Simulation summary

formula, case, method, remark, result
bare W(110), "reaction Hf(NMe2)4 → C8H23HfN4* + H* (by C-H scission; Hf(NMe2)4 = tetrakis(dimethylamido)hafnium) at a full inhibitor layer of 1-hexyne (bound by BuCCH → C6H9* + ½ H2; 5.4 per nm²), less one molecule per cell,, 1.48 nm² cell", optB88-vdW//r²SCAN+rVV10, "not checked against measurements; a product has no bond to the surface, and might desorb", adsorbed-product state energy with respect to the isolated reactants 0.08 eV
bare Mo(110) vs. a-SiO₂ (4.1 OH/nm²), "initial uptake of HfCl4 after the inhibitor butylphosphonic acid (100 Pa; a layer with a one-molecule gap in each cell wherever it stays), precursor at 10 Pa", transition-state theory on rev-vdW-DF2//r²SCAN+rVV10 (no better than guessing on published processes), "this method missed its lab check on sticking probabilities; first steps on ideal surfaces, not a film's selectivity; one patch of a glass that a learned potential made; the limits are for a further step that takes 1 s or no time; the slab has a lower form; this approach missed its lab check on selectivity; uptake on Mo(110) is rough; uptake on SiO2 may be too high", "lower limit of the common logarithm of the Mo(110)-to-SiO₂ uptake-rate ratio at 150 °C -30.8; lower limit of the common logarithm of the Mo(110)-to-SiO₂ uptake-rate ratio at 250 °C -25.7; upper limit of the common logarithm of the uptake rate on Mo(110) divided by that on SiO₂, 150 °C -25.0; upper limit of the common logarithm of the uptake rate on Mo(110) divided by that on SiO₂, 250 °C -21.0"
bare Cu(111) surface, "Mo atom (bonded to 2 O and 2 Cl, and to 2 Cu of the surface) of intact adsorbed MoO2Cl2, coverage 1.14 per nm²", RPBE ΔSCF on r²SCAN+rVV10 geometries, "not checked against measurements; partly dissociated, with a bond stretched by over 18%; at best metastable, as a reacted form is lower; less sure for a transition metal in a compound", "Mo 3d5/2 core-level shift (CLS) referenced to Mo with 2 O and 2 Cl neighbors in the free MoO₂Cl₂ molecule, with the adsorbate-free substrate's work function added -5.15 eV"
a free film of polar orthorhombic (Pmn21) HfO2, "with water at a chemical potential of -1.5 eV from a free molecule's energy at 0 K, from bulk and surface energies alone", PBEsol on r²SCAN+rVV10 geometries, the same calculation in r2SCAN+rVV10 missed its lab check; rough under about 2 nm, thickness below which it is more stable than the monoclinic (P21/c) phase (at that phase's density) 0.85 nm
diamond (C), "Al_C, net spin 1 μB at charge 0 and 0 μB at charge -1", DD-r²SCAN, -, mass-weighted atomic displacement between the relaxed 0 and -1 charge states 0.38 amu^½ Å; largest shift in atomic position between the relaxed 0 and -1 charge states 0.05 angstrom
polar orthorhombic (Pca21) Hf₀.₅Zr₀.₅O₂ with V on 12.5% of the cation sites and N on 6.25% of the anion sites, "stress-free, one quasi-random Hf14Zr14V4O60N4 cell, uniform polarization reversal with oxygen crossing the cation planes, through Pbcm", r²SCAN+rVV10, this method missed its lab check; real films switch at far lower fields, "ideal coercive field from the steepest point of the switching energy profile, forward 24.2 MV/cm; intrinsic switching field from the maximum slope of the energy path, backward 11.3 MV/cm"
acid–base equilibrium [Fe(C₃H₄N₂)(H₂O)₅]³⁺ ⇌ H⁺ + [Fe(C₃H₄N₂)(OH)(H₂O)₄]²⁺ in aqueous medium, "ligand, in any protonation state: imidazole", LC-ωPBE-D3(BJ)/SMD//B3LYP-D4 with no outer waters and a literature proton hydration energy, the same calculation in ωB97M-V/SMD missed its lab check; the method's mean absolute error on like measurements is 4.1 log units, acid ionization constant (pK_a) at 25 °C -5.5
gas-phase ion-pair formation e⁻ + SnMe2F2 → SnMe2F⁺ + F⁻ + e⁻, -, CCSD(T)//ωB97X-D3(BJ), not checked against measurements, thermochemical threshold Eth(0 K) 9.02 eV